First-principles data

With r2SCAN meta-GGA, we obtain for Zn2HgS2Te (I-4m2) (at 1.5 GPa) a V/N of 24.0 Å^3/atom. Calculations on Co$_4$Ni$_3$Ir (P2/m) with SevenNet-l3i5 (machine-learned potential) yield a bulk elastic modulus of 222 GPa. With MVS, we obtain for Gd$_2$CrO$_6$ (I$\bar{4}$2m) a hole effective mass (harmonic mean over directions) of 2.335 m0 and a maximum atom-resolved spin moment of 6.752 Bohr magnetons. Calculations on ScAuCd (P4/mmm) with r2SCAN meta-GGA yield a bulk elastic modulus of 97 GPa. With HSE03, we obtain for TiVInC (P6$_3$mc) a V/N of 14.0 Å^3/atom. With HSE06 hybrid DFT, we obtain for stannite-type Cu₂HgSnTe₄ (under biaxial strain of -1.5% in the (100) plane) a calculated direct band gap of 0.333 eV. Calculations on orthorhombic potassium aluminate with GGA-PBEsol (remark: without LO-TO splitting) yield a highest optical phonon frequency at Γ of 898 1/cm. With GGA-PBEsol, we obtain for UBi$_2$O$_6$ (P$\bar{3}$m1) (biaxial ε$_∥$ = +2%, (0001) plane) an ε$_s$ of 43.7.